DFT results

Calculations on HgBe3Se4 (P-43m) with PET-OMat-S (machine-learned potential) yield an atomic volume of 20.4 Å3/atom.
With MS-B86bl, we obtain for InGa5Se5S (Cm) an effective mass of electrons of 0.15 m₀.
With PBEsol, we obtain for Cs2GeF2Cl4 (I4/mmm) an enthalpy of formation of -1.92 eV atom⁻¹.
With PBEsol, we obtain for Mg4CdZnO6 (Pm) an enthalpy of formation of -2.09 eV atom⁻¹.